DFT results

Calculations on L11 PdPt (No. 166) (+1.5% shear deformation between [11-20] and [0001]) with SevenNet-l3i5 (machine-learned potential) yield an E$_{strain}$ of 0.478 meV/atom and a shear component of the stress tensor of 0.659 GPa. Calculations on TiNbN2 (P-6m2) (on the lattice of HfNbN2) with GGA-PBE yield an electronic DOS in a window of about ±0.2 eV centered on the Fermi energy of 0.533 states/eV per atom and a mean Fermi velocity ⟨v$_F$⟩ of 3.171 10⁵ m/s. With WC, we obtain for YSc$_2$In$_3$N$_6$ (yttrium scandium indium nitride) (No. 156) (biaxially strained by +2% in the (0001) plane, cell otherwise fixed) a calculated bandgap energy of 1.27 eV. With rev-vdW-DF2, we obtain for PdCo$_3$Ge$_2$Si$_2$ (No. 6) an electronic DOS in a window of about ±0.2 eV centered on the Fermi energy of 0.405 states/eV per atom. With GGA-PBE, we obtain for Mn$_3$FeSi$_4$ (manganese iron silicide) (No. 146) (uniaxially strained by +2% along [0001]) a calculated bandgap energy of 0.00 eV. Calculations on NaAsNF (No. 160) with PET-MAD-S 1.6 (machine-learned potential) yield an E$_{form}$ of -1.01 eV per atom. Calculations on Tl$_4$Ga$_4$S$_3$Se$_5$ (No. 156) ((0001)-plane biaxial strain: +2%) with LDA yield a calculated bandgap energy of 0.00 eV. With HSE06, we obtain for HfO2 (P-3m1) a calculated bandgap energy of 6.15 eV. As measured, HfO2 (phase not stated) has a band gap of 5.8 eV (approximate value).